Simulation summary

low-density a-InGaZnO4 model with ρ = 5.24 g·cm⁻³, O atom (bonded to 1 Ga and 3 Zn; to 1 Ga and 2 Zn without the defect; 2.87 Å from the defect) at an O vacancy holding one H (charge +1; as H on metal; the missing O was bonded to 1 In, 2 Ga and 1 Zn; nearest metals Ga at 2.0 Å, Ga at 2.0 Å, Zn at 2.1 Å, In at 2.4 Å and Zn at 3.7 Å)
functional: r2SCAN
remark: not checked against measurements; a learned potential made the glass; the structure isn't a minimum in HSE06; without the cell's charged background, about 0.2 eV higher per unit of positive charge; with the core hole its sign may differ
initial-state O 1s binding-energy shift (relative to its element's mean in the defect-free film): 0.49 eV
initial-state O 1s binding-energy shift (relative to the same atom without the defect): 0.57 eV